Calculated properties

Compound, Symmetry, experiment, Functional, Remark, Result
Fe3Pt, P4/mbm, "Fe3Pt (Cu3Au type, Pm-3m): ordered moment 2.7 μB (for Fe, 4.2 K, atomically ordered), saturation moment per atom 2.24 μB (0 K, ordered state)", r2SCAN, -, maximum local magnetic moment 3.11 μ_B; saturation magnetization 2.07 T; Fermi-level spin polarization magnitude 59 %; FM stabilisation energy against the most favourable competing order 130 meV per magnetic atom
CoFeO3, R3c, -, r2SCAN, -, maximum local magnetic moment 3.71 μ_B; saturation magnetization 0.00 T; FM stabilisation energy against the most favourable competing order -211 meV per magnetic atom
HgNiMn2O6, R-3, -, PBE, -, maximum local magnetic moment 2.33 μ_B; saturation magnetization 0.00 T; FM stabilisation energy against the most favourable competing order -118 meV per magnetic atom
SrNbO3, Fd-3m, -, r2SCAN, -, maximum local magnetic moment 0.23 μ_B; saturation magnetization 0.07 T; Fermi-level spin polarization magnitude 90 %; FM stabilisation energy against the most favourable competing order 19 meV per magnetic atom
NaMnTiF6, P321, -, r2SCAN, the magnetic order is undecided, maximum local magnetic moment 4.25 μ_B; saturation magnetization 0.07 T; FM stabilisation energy against the most favourable competing order -1 meV per magnetic atom
Ca2MnFe2O8, C2, -, r2SCAN, -, maximum local magnetic moment 3.67 μ_B; saturation magnetization 0.00 T; FM stabilisation energy against the most favourable competing order -79 meV per magnetic atom
LiCuSbO4, P2/c, -, r2SCAN, -, maximum local magnetic moment 0.65 μ_B; saturation magnetization 0.00 T; FM stabilisation energy against the most favourable competing order -10 meV per magnetic atom
KCr3O8, P-3m1, -, r2SCAN, -, maximum local magnetic moment 2.19 μ_B; saturation magnetization 0.00 T; FM stabilisation energy against the most favourable competing order -19 meV per magnetic atom
lithium iron arsenide (LiFeAs), P-62m, -, PBE, -, maximum local magnetic moment 2.21 μ_B; saturation magnetization 0.00 T; Fermi-level spin polarization magnitude 0.0 %; FM stabilisation energy against the most favourable competing order -121 meV per magnetic atom
Fe2CoIr, P4/mmm, -, r2SCAN+rVV10, -, maximum local magnetic moment 3.24 μ_B; saturation magnetization 2.14 T; Fermi-level spin polarization magnitude 63 %; FM stabilisation energy against the most favourable competing order 16 meV per magnetic atom
Ce3TiBi5, P63/mcm, -, r2SCAN+rVV10, the magnetic order is undecided, maximum local magnetic moment 1.01 μ_B; saturation magnetization 0.14 T; Fermi-level spin polarization magnitude 42 %; FM stabilisation energy against the most favourable competing order 1 meV per magnetic atom
CsNaFeO3, Cmcm, -, r2SCAN+U, -, maximum local magnetic moment 3.14 μ_B; saturation magnetization 0.00 T; FM stabilisation energy against the most favourable competing order -70 meV per magnetic atom
ferrous molybdate (FeMoO4), I4/mmm, -, r2SCAN+U, -, maximum local magnetic moment 3.88 μ_B; saturation magnetization 0.10 T; Fermi-level spin polarization magnitude 56 %; FM stabilisation energy against the most favourable competing order -61 meV per magnetic atom
CoMnO(PO4), C2/c, -, r2SCAN, -, maximum local magnetic moment 3.25 μ_B; saturation magnetization 0.00 T; FM stabilisation energy against the most favourable competing order -18 meV per magnetic atom
barium vanadium trisulfide (BaVS3), Fdd2, -, r2SCAN, -, maximum local magnetic moment 1.67 μ_B; saturation magnetization 0.00 T; FM stabilisation energy against the most favourable competing order -4 meV per magnetic atom
SrCrO3, P4/mmm, "SrCrO3 (tetragonal perovskite, P4/mmm): ordered moment 0.8 μB (for Cr, minority tetragonal phase)", r2SCAN+U, -, maximum local magnetic moment 1.62 μ_B; saturation magnetization 0.00 T; FM stabilisation energy against the most favourable competing order -58 meV per magnetic atom
MnCo3B, Pm-3m, -, r2SCAN, -, maximum local magnetic moment 3.86 μ_B; saturation magnetization 1.48 T; Fermi-level spin polarization magnitude 8 %; FM stabilisation energy against the most favourable competing order 77 meV per magnetic atom
europium orthoniobate (EuNbO4), I41/amd, -, r2SCAN, the magnetic order is undecided, maximum local magnetic moment 5.92 μ_B; saturation magnetization 0.00 T; FM stabilisation energy against the most favourable competing order 0.0 meV per magnetic atom
Y2CuO4, I4/mmm, -, r2SCAN+rVV10, -, maximum local magnetic moment 0.49 μ_B; saturation magnetization 0.00 T; FM stabilisation energy against the most favourable competing order -94 meV per magnetic atom
AgIrF7, C2, -, r2SCAN, -, maximum local magnetic moment 0.89 μ_B; saturation magnetization 0.00 T; FM stabilisation energy against the most favourable competing order -21 meV per magnetic atom
Mn2GeSe4, P-42m, -, PBE, -, maximum local magnetic moment 3.92 μ_B; saturation magnetization 0.00 T; FM stabilisation energy against the most favourable competing order -170 meV per magnetic atom
MgMn2Ni3Sb3, Imm2, -, r2SCAN, -, maximum local magnetic moment 3.91 μ_B; saturation magnetization 0.59 T; Fermi-level spin polarization magnitude 31 %; FM stabilisation energy against the most favourable competing order 37 meV per magnetic atom
Li3RuO4, P2/c, -, PBE, -, maximum local magnetic moment 1.32 μ_B; saturation magnetization 0.00 T; FM stabilisation energy against the most favourable competing order -80 meV per magnetic atom
Ba2FeGe2O7, P-421m, -, r2SCAN+U, -, maximum local magnetic moment 3.36 μ_B; saturation magnetization 0.00 T; FM stabilisation energy against the most favourable competing order -2 meV per magnetic atom